Computed values

| Formula | Symmetry | Theory | Volume [A^3/atom] |
|---|---|---|---|
| TiCo4Au | F-43m | SevenNet-0 (machine-learned potential) | 13 |
| In2GaPAs2 | Pm, monoclinic | PET-OMat-S (machine-learned potential) | 27 |